We ran DFT (r2SCAN) on copper silicide (Cu$_{5}$Si$_{3}$) (No. 11) and found that its formation energy per atom is 0.0 eV atom⁻¹.
When FeF4 (Fdd2) is calculated with r2SCAN+U, the shear elastic modulus is 19 GPa and the elastic modulus is 48 GPa.
When Sm$_{2}$Mn$_{2}$Co$_{15}$ intermetallic (No. 166) is calculated with DFT (r2SCAN), the shear elastic modulus is 59 GPa and the elastic modulus is 157 GPa.
When AuSbTe$_{3}$ (No. 1) is calculated with r2SCAN+rVV10, the volumetric mass density is 8.10 g/cm3, the decomposition energy (negative if stable) is 16 meV/atom, the cohesive energy per atom is 2.91 eV atom⁻¹ and the density of states at the Fermi level is 0.27 per eV per atom.